DFT results

Si4O5N2 in the amorphous state, reaction Si-O + H2 → Si-H + H-O of one molecule with one Si-O bond, one bond selected for low TS and product energies, r = 1.65 Å, CN(attacked Si) = 2 O + 2 N, CN(leaving O) = 2 Si, angle at the leaving atom 91° / PBE0-D3(BJ) on r2SCAN+rVV10 geometries (remark: not checked against measurements; a learned potential made the glass) / reactant complex energy with respect to the isolated molecule and the empty glass: 0.47 eV
amorphous SiBCN with 8 at.% H (Si28B24N54C8H10 model), reaction B-C + CH3OH → B-OCH3 + H-C of one molecule with one B-C bond, one typical bond, r(B–C) = 1.6 Å, CN(attacked B) = 2 N + 1 C, CN(leaving C) = 4 B, θ at C = 108°, 118°, 119° relative to the bond / r2SCAN+rVV10 (remark: not checked against measurements; the glass is a bond-switching model; this glass's gap and easiest reactions may be those of defects) / reactant complex energy with respect to the isolated molecule and the empty glass: -0.87 eV